CuSiAsO (space group R3m, no. 160) / r²SCAN (remark: without LO-TO splitting) / highest zone-center phonon frequency: 924 cm⁻¹
InPd (space group P63/mmc), on the lattice of InCu / HSE03 (remark: without LO-TO splitting) / highest zone-center phonon frequency: 347 cm⁻¹
BaN6 (space group Fddd, no. 70) / PBEsol / volume: 17 Å³ per atom
GeS2 (space group I-42d, no. 122), +1.5% (001) biaxial strain / PBEsol (remark: without LO-TO splitting) / highest zone-center phonon frequency: 403 cm⁻¹
CdIn2SiO6 (space group R-3) / PBEsol / elastic Debye temperature: 480.2 K
HgGa7 (space group Fm-3m) / HSE12 / volume: 19 Å³ per atom
Ta5Pd2 (space group I4/mmm, no. 139) / r²SCAN / density of states within about 0.2 eV of the Fermi level: 0.796 states/eV per atom
Sr2CdO3 (space group P-3m1, no. 164) / HSE12 / theoretical smallest direct gap: 4.243 eV